DFT results

Q: What does DFT-HSE06 give for near-interface O vacancy in GeO$_{2}$/Ge(001) (site in the amorphous GeO$_{2}$ film, 4.9 Å off interface 2, CN = 2 (Ge)) (remark: one site in one model; one charge is only metastable; not converged with the cell's size; this method missed its lab check)?
A: The +2/+1 trap level above the germanium valence band edge is -0.02 eV, the E$_{c}$ − E(+2/+1), Ge is 0.69 eV, the trap energy E$_{T}$ − E$_{V}$ for the +2/+1 transition, with respect to the a-GeO$_{2}$ valence band is 3.29 eV, the (+2/+1) charge transition level below the CBM of amorphous GeO$_{2}$ is 1.90 eV, the +2/0 trap level above the germanium valence band edge is -0.04 eV and the E$_{c}$ − E(+2/0), Ge is 0.70 eV.